DFT results

| compound | space group | functional | G [GPa] | Young's modulus [GPa] |
|---|---|---|---|---|
| Hf5CuAu3 | I4mm | r2SCAN | 52 | 138 |